DFT results

| Crystal | Symmetry | System | Functional | Remark | Result | lab value |
|---|---|---|---|---|---|---|
| monoclinic Pb<sub>3</sub>Rb<sub>2</sub>Te<sub>5</sub> | C2/m | keeping the Rb<sub>2</sub>Ge<sub>3</sub>Te<sub>5</sub> lattice | DFT-PBEsol | - | bulk modulus 23 GPa | - |
| triclinic IBr<sub>3</sub> | P-1 | keeping the ICl<sub>3</sub> lattice | HSE06+D3 | doubtful | mean electron mass 0.36 electron masses | - |
| CrTe2F | R-3m | - | DFT-r2SCAN | - | volume 26.4 Å³ per atom | - |
| monoclinic Ge<sub>6</sub>Si<sub>5</sub>C<sub>3</sub> | Cm | -1% strain applied along the [001] axis | SevenNet-0 (machine-learned potential) | doubtful: it relaxed to a cell whose proportions differ from the given one's by over 8% | volume 16.6 Å³ per atom | - |
| tetragonal Fe<sub>4</sub>VHf<sub>3</sub> | P4/mmm | - | DFT-PBEsol | without LO-TO splitting | top optical phonon 296 cm⁻¹ | - |
| Co2NiGe | P4/mmm | - | DFT-r2SCAN | - | density of states within about 0.2 eV of the Fermi level 0.950 states/eV per atom; mean Fermi velocity 2.511 10⁵ m/s; spin polarisation near the Fermi level -44.43 %; largest spin moment on one atom 1.543 μB | - |
| cubic ZnAg<sub>4</sub>Hf | F-43m | - | DFT-PBEsol | - | energy of formation 0.14 eV per atom | - |
| rhombohedral Na<sub>6</sub>BaSb | R-3m | - | DFT (LDA) | - | density of states within about 0.2 eV of the Fermi level 0.576 states/eV per atom | - |
| tetragonal Sn<sub>4</sub>Pd<sub>8</sub>CaSr | I422 | - | DFT-HSE06 | doubtful: it includes the strain energy of another functional's geometry | energy of formation -0.82 eV per atom | - |
| orthorhombic V<sub>2</sub>NbGe<sub>2</sub>Si<sub>4</sub> | Fmm2 | - | DFT-r2SCAN | - | density 5.991 g/cm³; mean distance to the nearest neighbour 2.605 Å; lattice constant a 4.568 Å; lattice constant b 8.027 Å; lattice constant c 13.68 Å; mean distance from the V site to its 10 nearest neighbours 2.642 Å | - |
| rhombohedral Al<sub>3</sub>GaAs<sub>4</sub> | R3m | biaxially strained by -1% in the (0001) plane | HSEsol | - | computed smallest direct gap 2.138 eV | unstrained Ga0.25Al0.75As (alloy, F-43m): smallest direct gap = 2.42 eV (300 K, Schottky barrier photoresponse) |
| tetragonal Co<sub>6</sub>TaMg | P4/mmm | - | DFT-PBEsol | - | net moment 0.80 μB per atom | - |
| orthorhombic RuCrP | Pnma | external pressure of 7.5 GPa | MACE-MPA-0 (machine-learned potential) | doubtful: it relaxed to a cell whose proportions differ from the given one's by over 8% | volume 12.2 Å³ per atom | - |
| orthorhombic Zn<sub>11</sub>Mn<sub>3</sub> | Immm | - | DFT-r2SCAN | doubtful | volume 14.6 Å³ per atom | - |
| orthorhombic Ni<sub>2</sub>Co<sub>3</sub>Ti | Amm2 | keeping the FeCo<sub>3</sub>Ni<sub>2</sub> lattice | DFT-PBEsol | - | mean distance to the nearest neighbour 2.419 Å; mean distance from the Ti site to its 12 nearest neighbours 2.477 Å | - |
| chalcopyrite CuAlS2 | I-42d | - | revM06 | - | computed smallest direct gap 4.954 eV | band gap = 3.49 eV (chalcopyrite, direct) |
| Rb5AuO2Se | P4/mmm | - | DFT-PBEsol | - | energy of formation -1.05 eV per atom | - |
| monoclinic IrRb<sub>4</sub>S<sub>4</sub> | C2/m | - | HISS | not the ground state | net moment 0.33 μB per atom | - |
| tetragonal strontium hafnate | - | +0.75% strain applied along the [110] axis | SCAN+rVV10 | - | energy relative to the unstrained cell 0.616 meV/atom; uniaxial stress, positive in tension 2.153 GPa | - |
| tetragonal Bi<sub>2</sub>Ca<sub>2</sub>KCs | P4mm | - | DFT-PBEsol | - | shear modulus (Hill average) 8.36 GPa; Young's modulus (Hill average) 21.63 GPa; elastic constant C11 35.26 GPa; elastic constant C12 5.22 GPa; elastic constant C13 12.32 GPa | - |
| orthorhombic TiCu<sub>2</sub>K<sub>2</sub>Se<sub>4</sub> | C222 | - | SevenNet-l3i5+D3(BJ) (machine-learned potential) | - | shear modulus (Hill average) 15.26 GPa; Young's modulus (Hill average) 39.71 GPa; Poisson's ratio (Hill average) 0.301; longitudinal speed of sound in a polycrystal 3.443 km/s; transverse speed of sound in a polycrystal 1.836 km/s; elastic Debye temperature 214.1 K | - |
| PdCN2 | P63/mmc | - | HSEsol | doubtful: a missing or small moment may come from starting with too little spin, or none | computed band gap 0.00 eV | - |
| beta-silver gallium oxide | - | shear strain of +1.8% between the [001] and [010] directions | PET-OMat-S (machine-learned potential) | - | energy relative to the unstrained cell 0.301 meV/atom; shear stress 0.345 GPa | - |
| tetragonal Mn<sub>2</sub>CaP<sub>2</sub> | I4/mmm | - | DFT-r2SCAN | - | net moment 0.60 μB per atom | - |